Calculated properties

We ran PET-OMat-S (machine-learned potential) on a sheet of CdTiBr5Cl (remark: doubtful: the cell and its end members may not have kept one structure) and found that its ΔE_mix vs. isostructural 2D CdTiCl6 and 2D CdTiBr6 is -1.800 meV per atom.